Calculated properties

Calculations on layered hexagonal (held flat) GaN with Gd on 33.3% of the cation sites (clamped to the wurtzite phase's (0001) plane at +2% biaxial strain, one quasi-random Ga32Gd16N48 cell) with r2SCAN+rVV10 yield a mean qB(Ga) of 1.61 e, a mean qB(Gd) of 1.89 e and a mean qB(N) of -1.71 e. With one-shot HSE06 on r2SCAN+rVV10 orbitals and geometries, we obtain for an m-ZrO2 (001) slab in vacuum (P21/c, 6 cation layers) (dopants in the second cation layer: 2 Y for Zr and 1 O vacancy in a bare 2×1 cell of 54 Å²) (remark: not checked against measurements; includes a lasting rearrangement of the host) a solution energy with chemical potentials set by bixbyite-type Y2O3 and m-ZrO2 of -0.088 eV per Y. With RPBE//r2SCAN+rVV10, we obtain for the reaction Ti(NMe2)3* → Ti(NMe2)2* + NMe2* (further dissociation; following Ti(NMe2)4 → Ti(NMe2)3* + NMe2*; the grafted Ti is bonded to three Co of the surface) on bare Co(0001) facet (cell cross-section 0.84 nm² parallel to the surface) (remark: not checked against measurements) a reaction energy, E(products) − E(reactants) of 1.41 eV and a ΔEr to the product at the lowest-energy site found of 0.79 eV. Calculations on H interstitial in 2:1:2 (In:Ga:Zn) amorphous In-Ga-Zn oxide (site-averaged) with r2SCAN + transition-state theory (remark: a learned potential made the glass; not checked against measurements; leaves out hops that are too fast for the theory, which lowers the mean) yield a lg(k/s⁻¹) of the lowest-barrier H⁺ hop to a different O at 400 °C, charge state +1 of 8.3. With a mean-field microkinetic model on rev-vdW-DF2 (worse than guessing on published processes), we obtain for a thermal (non-plasma) ALD process for NiSi2 on Si-terminated NiSi2(111) with sequential allyl(cyclopentadienyl)nickel, SiHCl3 and H2 exposures (doses: 10 Pa for 2 s then 100 Pa for 10 s then 100 Pa for 10 s, with 5 s purges) (remark: this model missed its lab check; growth from the precursor alone may be false; the model has no sink for the precursor's carbon, so any that stays limits growth; saturation is unsure, as dense layers rebuild the surface; no growth of NiSi2, with solid C favoured; that may be false, as this functional puts deposition too far uphill) a net growth per cycle of nickel at a deposition temperature of 200 °C of 0.045 atoms/nm² and a net growth per cycle of silicon at a deposition temperature of 200 °C of 0.0089 atoms/nm². With HSE, we obtain for vanadium replacing Si adjacent to a Si monovacancy in 4H-silicon carbide [P63mc] (lowest-energy configuration for each charge state) (remark: the spin is unsure; not checked against measurements) a defect level E(-2/-3) − Ev, hydrostatic strain with ΔV/V₀ = -1.5% of 2.722 eV, a defect level E(-2/-3) − Ev, hydrostatic strain with ΔV/V₀ = +1.5% of 2.611 eV, a (-2/-3) charge transition level above the VBM at -2% biaxial strain in the (001) plane of 2.724 eV, a (-2/-3) charge transition level above the VBM at +2% biaxial strain in the (001) plane of 2.447 eV, a (-2/-3) charge transition level above the VBM at -1% strain under uniaxial stress along [100], most favorable defect orientation of 2.633 eV and a (-2/-3) charge transition level above the VBM at +1% strain under uniaxial stress along [100], most favorable defect orientation of 2.598 eV. With HSE, we obtain for the S-C pair (S_C–C_i) in carbon [Fd-3m] (charge +1, spin 1/2, about C1 symmetry, nucleus: C with 4 C at 1.51 to 1.56 Å, 2.26 Å from the atom with the most spin) a ¹³C hyperfine tensor eigenvalue with the smallest absolute value of 34.6 MHz, an intermediate-magnitude principal value of the ¹³C hyperfine tensor of 35.3 MHz, an A(¹³C) principal value (largest in magnitude) of 46.0 MHz and a core polarisation term of the ¹³C isotropic HFCC of -2.69 MHz. Calculations on the etch step *NiBr + *Br → NiBr2(g) (the Ni is an adatom, and takes Br from the terrace) on Br-covered Ni(111) (4.8 Br atoms per nm² on the terrace) (simulation cell with a 0.83 nm² cross-section parallel to the surface) with r2SCAN+rVV10 (remark: another form of the site takes a further ligand with no barrier) yield a ZPE correction to Ea of -0.01 eV. Calculations on the aqueous-phase hydrolysis of the Ge-Si linkage by H3O⁺ in the Ge(SiH3)2(OH)-SiH3 cluster representing SiGe (with 3 extra water molecules treated explicitly, 1 mol L⁻¹ etchant, direct pathway involving no adduct) with r2SCAN-D4/SMD//B3LYP-D4 (remark: this method missed its lab check; probably too high, as the hydronium must stay beside the bond; ωB97M-V's barriers for Ge and SiGe are far above those from measured etch rates) yield a Gibbs free energy barrier at 25 °C (largest rise from the reactants or any preceding minimum) of 174.4 kJ/mol and a log10 k (Eyring, per bond, k in s⁻¹, 25 °C, 1 M etchant) of -17.8. With r2SCAN molecular dynamics, we obtain for one impact of a neutral 50 eV Ar atom on hydroxylated monoclinic HfO2(-111), with 2.3 terminal OH, 2.3 bridging OH and 2.3 H2O per nm² (incident along the normal, aimed at a point 0.1 Å from the highest Hf atom, on a line that passes 1.78 Å from O 1.0 Å below the top and 0.10 Å from Hf 2.1 Å below the top, slab at 0 K, depths below the host's highest atom, negative above it) (remark: the pseudopotentials make the closest collision's repulsion too high; the total energy wasn't well conserved; one trajectory, not a mean) a kinetic energy (KE) of the substrate atoms at a simulation time of 26.8 fs of 22.87 eV, a kinetic energy (KE) of the substrate atoms at a simulation time of 34.1 fs of 25.12 eV, a kinetic energy (KE) of the substrate atoms at a simulation time of 40.6 fs of 23.67 eV, a kinetic energy (KE) of the substrate atoms at a simulation time of 47 fs of 22.53 eV, a kinetic energy (KE) of the substrate atoms at a simulation time of 53.4 fs of 20.22 eV and a kinetic energy (KE) of the substrate atoms at a simulation time of 94.1 fs of 10.81 eV. With HSE06 on r2SCAN+rVV10 geometries, we obtain for Pca2₁ ZrO2 (film orientation (101), biaxial strain -1%, switching mode uniform, path via Pbcm with O through the cation planes) a calculated E_gap (at the transition state) of 5.52 eV. Calculations on the second transition state in the aqueous cleavage of the Si-C bond of Si(OH)3-CH3 (a cluster model of a low-k organosilicate) by acid hydrolysis with H3O⁺ (2 further explicit waters, etchant at 1 mol/L, dissociative path; at this point: H transfer) with ωB97M-V/SMD//B3LYP-D4 yield a Wiberg bond index of the Si–C bond to the leaving group of 0.03, an intrinsic atomic orbital partial charge on the central silicon atom of 1.98 e and an IAO charge on the leaving C of -0.66 e. With r2SCAN with half a core hole, we obtain for an O atom (neighbours Ga at 1.84 Å (which has 4 O), Ga at 1.84 Å (4 O), Ga at 1.96 Å (5 O); 2.37 Å from the defect) at an O vacancy (charge +2; the missing O was bonded to 3 Ga; nearest metals Ga at 2.1 Å, Ga at 2.3 Å, Ga at 2.7 Å, Ga at 2.7 Å and Ga at 3.8 Å) in In-Ga-O in the amorphous phase (In:Ga at. ratio 1:5) (remark: such values missed their lab check; a learned potential made the glass) an oxygen K-edge absorption threshold shift ΔE relative to the same atom in the absence of the defect of 0.36 eV and a shift in the center of gravity of the O K-edge absorption relative to the same atom without the defect of 0.20 eV. Calculations on the etch step (*N)2(*NH)SiF + HCl(g) → (*N)(*NH)SiClF + *NH (HCl breaking the Si-N back bond (to *N)) on a-Si3N4 (4.3 F nm⁻², 4.3 NH nm⁻²) (Si center, neighbors before reaction F (1.59 Å), N (1.69 Å), N (1.80 Å) and N (1.84 Å), scission of the 1.80 Å bond, 1.16 nm² cell) with RPBE//r2SCAN+rVV10 (remark: r2SCAN+rVV10 missed its lab check on barriers; a ligand bridges two atoms, which the equation doesn't show; its edge-sharing tetrahedra may be unusually reactive; one patch of a glass that a learned potential made; one site of one small amorphous model; the surface is metastable, as it has a lower form) yield an energy barrier for the reverse reaction of 0.42 eV. With PW6B95-D3(BJ)//ωB97X-D3(BJ), we obtain for the vapor-phase conversion of IrF6 and GeH4 into IrHF5 and GeH3F by exchange of ligands (remark: not checked against measurements; strong spin-orbit coupling is left out) a reaction enthalpy ΔHr (298 K) of -66.0 kJ/mol. With r2SCAN+rVV10//rev-vdW-DF2, we obtain for the reaction Mo((CH3)3CN)2Cl2* → Mo((CH3)3CN)2Cl* + Cl* on Mo(110) precovered with 11.4 Si per nm² (1.75 nm² cell) (remark: the same calculation in rev-vdW-DF2 missed its lab check on clean surfaces' barriers; the surface itself rearranges; the clean surface's value is doubtful) a transition-state energy relative to that on the clean surface, both referenced to the gas phase of 3.33 eV.